Computed values

Calculations on Tl2SiCl6 in Fm-3m with LDA yield a formation energy per atom of -1.3 eV atom⁻¹.
Calculations on Cs2Na2SeTe in P4mm with RS-DDH yield a theoretical band gap of 3.5 eV.
Calculations on tetragonal N$_{4}$Nb$_{3}$Zr in I4/mmm, tetragonal with PBEsol yield a theoretical band gap of 0.0 eV.
Calculations on tetragonal CNO$_{2}$Y$_{4}$ in I4/mmm, tetragonal with PBEsol (remark: without LO-TO splitting) yield a highest phonon wavenumber at q = 0 (without LO–TO splitting) of 480 cm-1.
Calculations on monoclinic AsBiSb$_{2}$Sn$_{2}$Zn$_{2}$ in C2, monoclinic with HISS (remark: doubtful) yield a theoretical band gap of 0.4 eV.
With HSE06, we obtain for hexagonal GeHfNZr in P$\bar{6}$m2, hexagonal (cell parameters taken from HfZrSnN) a mean density of states in a window of roughly ±0.2 eV centred on E$_{F}$ of 0.349 states/eV per atom.
With r²SCAN, we obtain for tetragonal Bi$_{3}$CsSn$_{4}$ in P4/mmm, tetragonal (remark: without LO-TO splitting) a highest phonon wavenumber at q = 0 (without LO–TO splitting) of 153 cm-1.
Calculations on trigonal Al$_{2}$CdO$_{6}$Sn in P$\bar{3}$m1, trigonal with HSEsol yield a theoretical band gap of 0.4 eV.
Calculations on monoclinic ordered K$_{0.5}$Na$_{0.5}$NbO$_{3}$ in Pm, monoclinic (-0.75% equibiaxial strain in (001)) with PBEsol yield an E$_{strain}$ of 0.948 meV per atom and an average in-plane normal stress (+ tensile, − compressive) of -1.683 GPa.
Calculations on rhombohedral AsAuSn in R3m, rhombohedral with PBE0 yield a theoretical smallest valence-to-conduction band gap at the same k-point of 1.877 eV.
With HSE06, we obtain for Sr2CaSbBr2Cl in P4/mmm a theoretical band gap of 2.3 eV.
With PBEsol, we obtain for trigonal AlCu$_{3}$Ni$_{2}$ in P3m1, trigonal (cell parameters taken from Ru$_{3}$AlNi$_{2}$) a mean density of states in a window of roughly ±0.2 eV centred on E$_{F}$ of 0.794 states/eV per atom, a spin polarization around the Fermi energy of -29.71 % and a maximum local spin moment of 0.344 Bohr magnetons.
Calculations on tetragonal C$_{2}$GaSc$_{4}$ZnZr$_{2}$ in I4/mmm, tetragonal with WC (remark: doubtful: it includes the strain energy of another functional's geometry) yield a mixing energy relative to Sc$_{2}$ZrGaC and Sc$_{2}$ZrZnC in the P4/mmm structure of -12.31 meV per atom.
Calculations on V2MoCr in F-43m (+3% biaxial strain in the (001) plane, other dimensions held) with PBEsol yield a mean density of states in a window of roughly ±0.2 eV centred on E$_{F}$ of 0.954 states/eV per atom, a ⟨v$_{F}$⟩ of 4.566 10⁵ m/s, an E$_{strain}$ of 37.47 meV per atom and an average in-plane normal stress (+ tensile, − compressive) of 14.30 GPa.
Calculations on Ta2MoCN2 in Pm with MACE-MPA-0 (machine-learned potential) (remark: doubtful: it relaxed to a cell whose proportions differ from the given one's by over 8%; without LO-TO splitting) yield a highest phonon wavenumber at q = 0 (without LO–TO splitting) of 481 cm-1.
With r²SCAN, we obtain for ScAgZnAl in F-43m (+3% biaxial strain in the (001) plane, other dimensions held) a frequency of the lowest Γ-point optical mode (negative values denote imaginary frequencies) of 106.0 cm-1.
Calculations on tetragonal Ga$_{2}$MgSe$_{4}$ in P$\bar{4}$2m, tetragonal with PET-OMat-S (machine-learned potential) yield a bulk elastic modulus of 38 GPa.
Calculations on tetragonal Ga$_{2}$MgTi in P4/mmm, tetragonal with LDA (remark: without LO-TO splitting) yield a highest phonon wavenumber at q = 0 (without LO–TO splitting) of 331 cm-1.
With PET-OMat-S (machine-learned potential), we obtain for orthorhombic Ru$_{4}$TaW in Cmmm, orthorhombic an average volume per atom of 15 A^3/atom.
With MACE-MPA-0 (machine-learned potential), we obtain for cubic HfIn$_{3}$N$_{4}$ in Pm$\bar{3}$m, cubic (-0.8% equibiaxial strain in (110)) an E$_{strain}$ of 1.437 meV per atom and an average in-plane normal stress (+ tensile, − compressive) of -2.252 GPa.
Calculations on orthorhombic FeGe$_{2}$Mn$_{3}$Ni$_{2}$ in Fmmm, orthorhombic with r²SCAN yield a net magnetic moment μ of 1.5 μ_B/atom.
Calculations on ZrWS2Te2 in P3m1 with r²SCAN+rVV10 yield a mean density of states in a window of roughly ±0.2 eV centred on E$_{F}$ of 0.302 states/eV per atom.
With PBEsol, we obtain for hexagonal CsLaS$_{2}$ in P6$_{3}$/mmc, hexagonal (cell parameters taken from CsTbS$_{2}$) (remark: without LO-TO splitting) a highest phonon wavenumber at q = 0 (without LO–TO splitting) of 299 cm-1.
With PBEsol, we obtain for orthorhombic AlIn$_{2}$Mg$_{3}$Y$_{6}$ in Immm, orthorhombic a bulk elastic modulus of 57 GPa.